When InGaZnO4 (R3m) (+2% biaxial strain in the (0001) plane, other dimensions held) is calculated with CHGNet 0.3.0 (machine-learned potential), the E$_{strain}$ is 9.070 meV per atom and the average in-plane stress (σ$_{xx}$ + σ$_{yy}$)/2 (tensile > 0) is 5.629 GPa.

We ran PBE on Ga$_5$P$_2$As$_2$Sb (R3m) ((0001)-plane biaxial strain: +1.5%) and found that its strain component in the direction normal to (0001) is -0.622 %.